DFT results

When interstitial tungsten in cubic MgZn$_3$Se$_4$ [P$\bar{4}$3m] (an ordered alloy) is calculated with HSE06 (remark: a lower state may be missing; this method missed its lab check on levels), the emission width at 300 K (electron capture at charge +3) is 0.29 eV.